{"formula": "Ho2Al2Ge3", "sg": "C2/m", "xc": "r2SCAN", "remark": "4f moments left out", "magnetic moment [μB/atom]": 0.0}
{"formula": "hexagonal Al9 B1 Ca1 O18 Ti1", "sg": "P6_3/m", "xc": "HSE06", "theoretical band-gap energy [eV]": 4.7}
{"formula": "monoclinic As1 Rh1 Sb1", "sg": "P2_1/c", "xc": "G0W0 with spin-orbit coupling", "theoretical band-gap energy [eV]": 0.7, "measured": "band gap 0.4 eV (ceramic, 300 to 500 K, approximate thermal gap, sintered sample, resistivity vs temperature)"}
{"formula": "monoclinic B1 Cs3 S3", "sg": "P2_1/c", "xc": "r2SCAN", "B0 [GPa]": 14}
{"formula": "monoclinic N6 Sc1 Zr5", "sg": "C2/m", "xc": "r2SCAN", "r2SCAN plasma frequency [eV]": 6.59, "ρ(300 K) for 8 nm × 8 nm wire from r2SCAN [micro-ohm cm]": 31.0, "ρph(77 K) from Ziman's formula with r2SCAN [micro-ohm cm]": 1.48, "Drude momentum relaxation time at T = 300 K calculated with r²SCAN [fs]": 6.2, "temperature coefficient of resistivity (TCR) due to electron-phonon scattering at 300 K, calculated with r2SCAN [% per K]": 0.439, "ratio of the largest to the smallest principal resistivity calculated with r2SCAN": 1.31}
{"formula": "stillwellite-type LaGeBO5", "sg": "P3_1", "xc": "r²SCAN, of the electrons alone, at long wavelengths", "birefringence": 0.031, "refractive index n": 1.858, "measured": "LaGeBO5 (phase not stated): refractive index 1.8925 (single crystal, at 404.7 nm, along c, 296 K, undoped)"}
{"formula": "ThCo2Al10", "sg": "Cmcm", "xc": "r²SCAN, from the optical spectrum", "plasma frequency ωp of the free electrons [eV]": 3.00}
{"formula": "orthorhombic Au1 Nd3 O1", "sg": "Cmcm", "xc": "r2SCAN", "Λ at κ_cum/κL = 0.5 (r2SCAN phonon BTE, 300 K) [nm]": 10.2, "4ph scattering rate Γ_4ph normalised by the total rate for heat-carrying modes at 300 K (BTE with r2SCAN force constants) [%]": 10.6, "r2SCAN isotope effect P = (κ_pure − κ_nat)/κ_nat on the lattice thermal conductivity at 300 K [%]": 0.76}
{"formula": "orthorhombic Pt1 Sr3 Zn3", "sg": "Imm2", "xc": "r2SCAN", "theoretical band-gap energy [eV]": 0.0}
{"formula": "hexagonal S2 Sc3 Se1 (10-12)", "sg": "P6_3/mmc", "xc": "r2SCAN", "WF [eV]": 3.0}
{"formula": "orthorhombic Ge4 Ni4 Pr3", "sg": "Immm", "xc": "r2SCAN", "average volume per atom [Å³/atom]": 19}
{"formula": "monoclinic Cu2 Hg1 S1 Sn1 Te3", "sg": "Cm", "xc": "r²SCAN, harmonic", "RMS displacement of Cu along one axis at 298 K (r2SCAN) [Å]": 0.1431}
{"formula": "tetragonal Ge1 Ta2 (111)", "sg": "I4/mcm", "xc": "r2SCAN", "surface energy σ [J m-2]": 2.2}
{"formula": "monoclinic I3 Nd1 Y1", "sg": "C2/m", "xc": "r2SCAN", "ε_elec from r2SCAN": 7.97}
{"formula": "orthorhombic Bi2 O6 W1", "sg": "Aea2", "case": "gap: HSE06, wavelength: 589, thickness: 500", "xc": "HSE06 (with r²SCAN's spin-orbit coupling added)", "bandgap calculated with spin–orbit coupling (SOC) [eV]": 3.27, "theoretical direct–fundamental bandgap difference ΔEg with spin-orbit coupling (SOC) [eV]": 0.01}
{"formula": "monoclinic As1 Bi3 S3", "sg": "P2_1/m", "xc": "BSE on r²SCAN", "sulfur K-edge XANES linear dichroic signal [Mb]": 0.20, "Bethe-Salpeter exciton binding energy Eb of the first S 1s absorption peak [eV]": -1.7}